{"compound": "CH3C(O)CHCCH2* → CH3C(CH)O* + CH2C* on Si-terminated NiSi2(111)", "method": "harmonic transition-state theory on optB88-vdW//rev-vdW-DF2", "remark": "the same calculation in rev-vdW-DF2 missed its lab check on barriers", "log10 of the forward rate constant in s⁻¹ (200 °C)": -1.4, "log10 of the forward rate constant in s⁻¹ (300 °C)": 1.2, "log10 of the forward rate constant in s⁻¹ (400 °C)": 3.0, "log10 of the backward rate constant in s⁻¹ (300 °C, per site at unit coverages)": 5.5, "log10 of the reaction probability per collision from the gas (300 °C)": 0.0}
{"compound": "non-crystalline InGaZnO4 formed by cooling at 3 kelvin per picosecond", "system": "O atom (bonded to 1 Ga and 2 Zn; 3.06 Å from the defect) at an O vacancy (charge 0; the missing O was bonded to 3 In; nearest metals In at 1.9 Å, In at 2.0 Å, In at 2.1 Å, Zn at 2.9 Å and Ga at 3.4 Å)", "method": "LAK on r2SCAN geometries", "remark": "such values missed their lab check; a learned potential made the glass", "quadrupole coupling C_Q of ¹⁷O [MHz]": 4.81}
{"compound": "reaction Ru(Me-amd)(CO)* → Ru(CO)* + Me-amd* on Ru(0001)", "system": "Me-amd: N,N'-dimethylacetamidinate", "method": "optB88-vdW//rev-vdW-DF2", "remark": "this method puts whole depositions too far uphill", "reaction energy (each species adsorbed separately) [eV]": 0.31}
{"compound": "ZnEt2 adsorbed on a free monolayer of MoS2", "system": "coverage 0.72 per nm², intact", "method": "ωB97M-V//r2SCAN+rVV10", "remark": "not checked against measurements", "adsorption energy (negative if bound) [eV]": -0.60}
{"compound": "Al2O3 on (001) silicon", "system": "Si atom (bonded to 1 O at 1.66 Å and 3 Si at 2.33 to 2.39 Å; 0.7 Å into the Si from the interface) in a stack", "method": "PBEsol ΔSCF on HSE06 geometries", "remark": "atoms' shifts narrowly missed their lab check; one small model of the interface; the frozen core made Si's shifts 12% too large in test molecules", "core-level Si 2p binding-energy shift (relative to the mean line inside the Si) [eV]": 0.79, "initial-state part of the Si 2p shift (relative to the mean line inside the Si) [eV]": 0.53, "final-state (screening) part of the Si 2p shift (relative to the mean line inside the Si) [eV]": 0.26}
{"compound": "aqueous cleavage of the Si-As bond of SiH2(OH)-AsH2 (a cluster model of arsenic-doped silicon) by HF", "system": "3 further explicit waters, etchant at 1 mol/L, associative path", "method": "ωB97M-V/SMD//B3LYP-D4", "remark": "this method missed its lab check", "Gibbs energy of the reactant complex relative to the separated reactants (25 °C) [kJ/mol]": 25.0, "Gibbs energy of the first transition state relative to the separated reactants (Si-F forms and 2 H transfers, 25 °C) [kJ/mol]": 55.6, "Gibbs energy of the intermediate relative to the separated reactants (adduct, 25 °C) [kJ/mol]": 48.6, "Gibbs energy of the second transition state relative to the separated reactants (Si-As breaks and 2 H transfers, 25 °C) [kJ/mol]": 57.0, "Gibbs energy of the product complex relative to the separated reactants (25 °C) [kJ/mol]": -67.3}
{"compound": "β-Si3N4(0001) bearing 6.0 NH2 groups and 6.0 NH groups per nm²", "system": "reaction N-SiH(NMe2)2* + N2H4 → N-SiH(NMe2)(NHNH2)* + HNMe2 (co-reactant's ligand exchange; following N-H* + SiH(NMe2)3 → N-SiH(NMe2)2* + HNMe2; the grafted Si is bonded to one NH of the surface), 1.50 nm² cell", "method": "transition-state theory on ωB97M-V//r2SCAN+rVV10", "remark": "r2SCAN+rVV10 missed its lab check on barriers; a higher saddle may lie on the way", "log10 of the rate constant of crossing the barrier in s⁻¹ (from the adsorbed state, 300 °C)": -2.7, "log10 of the rate constant of crossing the barrier in s⁻¹ (from the adsorbed state, 400 °C)": -0.5}
{"compound": "slab model of the orthorhombic Pca21 ZrO2 (101) surface (free-standing, 8 cation layers)", "system": "polar axis c, at -1.5% biaxial strain, with 1 × (OH⁻ added on the positive face and H⁺ added on the negative face) per 36 Å² cell", "method": "r2SCAN+rVV10", "remark": "not checked against measurements", "mean bond length in cation layer 1 (counted from the polarization's positive face) [Å]": 2.077, "mean bond length in cation layer 2 (counted from the polarization's positive face) [Å]": 2.167, "mean bond length in cation layer 3 (counted from the polarization's positive face) [Å]": 2.150, "mean bond length in cation layer 4 (counted from the polarization's positive face) [Å]": 2.139, "mean bond length in cation layer 5 (counted from the polarization's positive face) [Å]": 2.138, "mean bond length in cation layer 6 (counted from the polarization's positive face) [Å]": 2.138}
{"compound": "bare TiN(100) surface", "system": "reaction HCOOH → O2CH* + H* (by O-H scission, with the H going to the surface's N), 1.16 nm² cell", "method": "r2SCAN+rVV10", "remark": "not checked against measurements", "reaction energy (from the separated reactants to the adsorbed products) [eV]": -1.89}
{"compound": "product complex of the gas-phase ligand exchange ScCp3 + Al(CH3)3 → Sc(CH3)Cp2 + Al(CH3)2Cp", "system": "singlet", "method": "r2SCAN-D4//ωB97X-D3(BJ)", "remark": "not checked against measurements", "enthalpy at 298 K relative to the separated reactants [kJ/mol]": -69.4}
{"compound": "step in which adsorbed Al(CH3)2 and adsorbed TaBr5 react to give adsorbed Al(CH3)2Br and adsorbed TaBr4 on Al-terminated Al3Ta(110)", "method": "harmonic transition-state theory on optB88-vdW//rev-vdW-DF2", "remark": "the same calculation in rev-vdW-DF2 missed its lab check on barriers; a lower minimum lies just before the saddle", "log10 of the forward rate constant in s⁻¹ (200 °C, per site at unit coverages)": 13.0, "log10 of the forward rate constant in s⁻¹ (300 °C, per site at unit coverages)": 13.1, "log10 of the forward rate constant in s⁻¹ (400 °C, per site at unit coverages)": 13.1}
{"compound": "SiBr adsorbed on Si-terminated C54-TiSi2(111)", "method": "optB88-vdW//rev-vdW-DF2", "remark": "the same calculation in rev-vdW-DF2 missed its lab check", "formation energy (against SiH4(g), HBr(g) and H2(g)) [eV]": -0.95}
{"compound": "(101) face of α-cristobalite (SiO2) bearing 4.9 silicon–hydrogen bonds per square nanometer", "system": "reaction HfCl4 → HfCl3* + Cl* (opening one of the surface's Si-O bonds), 1.63 nm² cell, gas at 10 Pa", "method": "transition-state theory on r2SCAN+rVV10", "remark": "this method missed its lab check on sticking probabilities; with estimated vibrations", "log10 of the prefactor of the reaction from the adsorbed state in s⁻¹ (250 °C)": 11.7, "log10 of the rate constant of the reaction from the adsorbed state in s⁻¹ (250 °C)": -2.1}
{"compound": "surface reaction cyclo[CH(SiH2)CHCHCHCH](ads) → Cp(ads) + SiH2(ads) on δ-Ni2Si(100) with Ni termination (b < a < c setting)", "method": "rev-vdW-DF2", "remark": "not checked against measurements", "reaction energy (each species adsorbed separately) [eV]": 0.26}
{"compound": "the gas-phase dissociative electron attachment e⁻ + WO2Cl → WO2 + Cl⁻", "method": "r2SCAN-D4//ωB97X-D3(BJ)", "remark": "not checked against measurements", "thermochemical threshold energy at 0 K [eV]": 1.40}
{"compound": "amorphous Al2O3 with 7.2 OH/nm²", "system": "reaction O-H* + IMe → O* and (IMe·H)* (IMe = 1,3-dimethylimidazol-2-ylidene), 1.11 nm² cell, gas at 10 Pa", "method": "transition-state theory on optB88-vdW//r2SCAN+rVV10", "remark": "r2SCAN+rVV10 missed its lab check on sticking probabilities; no saddle was found; one patch of a glass that a learned potential made; the slab has a lower form", "log10 of the forward rate per site in s⁻¹, ignoring the reverse reaction (250 °C)": 4.4}
{"compound": "one W atom on free-standing monolayer 1T-SnS2 with two S vacancies, one in each face and as close as they can be", "method": "rev-vdW-DF2 on r2SCAN+rVV10 geometries", "remark": "the same calculation in r2SCAN+rVV10 missed its lab check", "energy relative to the free atom (at the transition state for passing through) [eV]": -5.97, "energy relative to an adatom on the pristine sheet (at the transition state for passing through) [eV]": 0.43}
{"compound": "InGaZnO4 (R3m) doped with zirconium to 7.7×10²⁰ atoms/cm³ (6.25% of the indium sites)", "system": "crystal with Ga and Zn in separate layers, periodic array of neutral dopants, at the undoped r2SCAN lattice, no spin-orbit coupling", "method": "LAK on r2SCAN geometries", "remark": "the same calculation in HSE06 missed its lab check", "calculated change in the band gap on doping (between the host-like band edges) [eV]": 0.044}
{"compound": "4H-SiC(0001), with one OH on each top Si atom", "system": "reaction O-H* + MoF6 → O-MoF5* + HF, 0.98 nm² cell", "method": "rev-vdW-DF2//r2SCAN+rVV10", "remark": "not checked against measurements; on the hexagonally stacked one of this polytype's two terraces", "reaction energy (from the separated reactants to the adsorbed products) [eV]": -0.25, "reaction energy (from the separated reactants to the separated products) [eV]": 0.14, "desorption energy of the gaseous product [eV]": 0.39}
{"compound": "AlN(0001), with NH2 on three in four of the top Al atoms and NH3 on the rest", "system": "etch step *Al + *NH2 + HF(g) + NH3(g) → *Al-F + NH3(g) + NH3(g) (HF turning NH2 into NH3, with NH3 as the proton's relay), 1.00 nm² cell", "method": "HSE06-D3(BJ)//r2SCAN+rVV10", "remark": "not checked against measurements; includes a rearrangement after desorption; the polar slab has an unscreened field", "desorption energy of both gaseous products [eV]": -1.91}
{"compound": "isolated nickel adatom on a two-layer pseudomorphic nickel film on the (111) surface of copper", "method": "transition-state theory on RPBE with PBEsol's prefactor", "remark": "not checked against measurements; the added element's arrangement is assumed", "rate per path of hopping in the easiest direction (25 °C) [s⁻¹]": 9.6e+10}
{"compound": "Ca–Zn pair (neutral atoms, isolated)", "system": "lowest electronic state found, relative to the separate atoms", "method": "scalar-relativistic PBE0", "remark": "not checked against measurements", "interaction energy (1.1 Å apart) [eV]": 58.22, "interaction energy (1.2 Å apart) [eV]": 39.19, "interaction energy (1.3 Å apart) [eV]": 26.88, "interaction energy (1.4 Å apart) [eV]": 18.91, "interaction energy (1.5 Å apart) [eV]": 13.68, "interaction energy (1.6 Å apart) [eV]": 10.18}
{"compound": "2L BN (parallel, Ab/Bc)", "system": "at -2% biaxial strain, sites lettered from the bottom, anions in capitals", "method": "optB86b-vdW", "remark": "not checked against measurements; sensitive to the choice of valence shells", "interlayer spacing between the facing atomic planes [Å]": 3.264}
{"compound": "ordered Hf0.5Zr0.5O2", "space_group": "Pc", "system": "Vac_O-Vac_Hf pair, polar orthorhombic phase, Hf and Zr in alternate (001) planes, charge -3, spin 1/2, on the O site with 2 Hf and 1 Zr at a mean 2.11 Å, about C1 symmetry, nucleus: Zr with 7 O at 2.04 to 2.28 Å, 3.55 Å from the atom with the most spin", "method": "r2SCAN on HSE06 geometries", "remark": "hardly checked against measurements for such a metal; much of the isotropic part may be the PAW potential's error; the isotropic part is numerically unsure by about 3 MHz; the orbital term is left out, and may be large; the isotropic part lacks core polarization; in a test radical the isotropic part was over 25% off the all-electron value", "isotropic ⁹¹Zr hyperfine coupling a [MHz]": -14.5}
{"compound": "gas-phase bond fission of FeI2(CO)2 yielding FeI(CO)2 + I", "method": "B2GP-PLYP-D3(BJ)//ωB97X-D3(BJ)", "remark": "not checked against measurements; a ground state's spin is unsure", "bond dissociation energy at 0 K [eV]": 1.97}
{"compound": "CHCO(ads) → CHC(ads) + O(ads) on the Mo(110) surface", "method": "r2SCAN+rVV10//rev-vdW-DF2", "remark": "not checked against measurements", "reaction energy (each species adsorbed separately) [eV]": -2.12}
{"compound": "formation of W(SiH2ClO)Cl5 from WOCl4 and SiH2Cl2 via gas-phase addition", "method": "ωB97M-V//ωB97X-D3(BJ)", "remark": "not checked against measurements", "reaction enthalpy at 298 K [kJ/mol]": 11.0, "Gibbs energy of reaction at 100 °C and 1 bar [kJ/mol]": 71.7, "Gibbs energy of reaction at 200 °C and 1 bar [kJ/mol]": 89.1, "Gibbs energy of reaction at 300 °C and 1 bar [kJ/mol]": 106.4, "Gibbs energy of reaction at 400 °C and 1 bar [kJ/mol]": 123.7}
{"compound": "aqueous half-reaction [SeO3(OH)]⁻ + 2 H⁺ + 2 e⁻ ⇌ [SeO2(OH)]⁻ + H2O", "method": "ωB97M-V/SMD//B3LYP-D4 with 12 explicit outer waters plus a DLPNO-CCSD(T) correction found without them", "remark": "the method's mean absolute error on like measurements is 0.09 V", "standard reduction potential vs SHE [V]": 0.98}
{"compound": "amorphous In-Ga oxide (In:Ga = 1:5)", "system": "In atom (bonded to 6 O; 3.88 Å from the defect) at an O vacancy holding one H (charge -1; as H on metal; the missing O was bonded to 3 Ga; nearest metals Ga at 1.8 Å, Ga at 1.9 Å, Ga at 2.2 Å, Ga at 3.3 Å and Ga at 3.9 Å)", "method": "LAK on r2SCAN geometries", "remark": "such values missed their lab check, which had only other elements; a learned potential made the glass; metals trap two of the electrons, and in HSE06 such forms are almost never as stable as charge +1", "quadrupole coupling C_Q of ¹¹⁵In [MHz]": 137}
{"compound": "wurtzite ZnO", "space_group": "P63mc", "system": "point defect Cr_i", "method": "DD-RSH-CAM", "remark": "a lower state may be missing; a charge may not be stable; this method missed its lab check on levels", "zero phonon line (electron capture at charge +4) [eV]": 3.72, "relaxation energy (electron capture at charge +4) [eV]": 2.05, "emission peak if radiative (electron capture at charge +4) [eV]": 1.66, "emission width at 300 K (electron capture at charge +4) [eV]": 0.95}
{"compound": "aniline adsorbed on GaN(0001), with OH on three in four of the top Ga atoms and H2O on the rest", "system": "coverage 0.95 per nm², intact", "method": "HSE06-D3//r2SCAN+rVV10", "remark": "not checked against measurements; the slab has an unscreened polarization field; the surface is metastable, as it has a lower form; at best metastable, as a reacted form is lower in r2SCAN+rVV10", "adsorption energy (negative if bound) [eV]": -0.77}
{"compound": "regular aluminum-oxygen bond near the interface of amorphous Al2O3 on amorphous In3GaZn2O8", "system": "0.0 Å into the amorphous Al2O3 from interface 1, total charge 0, reaction: among the atoms of Al-O + H2, a step that breaks In-O, In-O, Zn-O, O-Al, O-Al, Al-O and H-H and forms Ga-H, Ga-O, In-H, Zn-O, Zn-O, O-Al, O-H and Al-O", "method": "HISS", "remark": "one path at one site in one model; a more direct path may be much lower; may include a change elsewhere in the stack; more than one step, with one saddle converged; not checked against measurements", "energy of the transition state relative to the neutral site alone and H2 in the gas [eV]": 3.34}